First-principles data

Task: estimate the r2SCAN result for La₄Rh₂Ir intermetallic [Fdd2, orthorhombic].
Answer: volume 28.6 Å³ per atom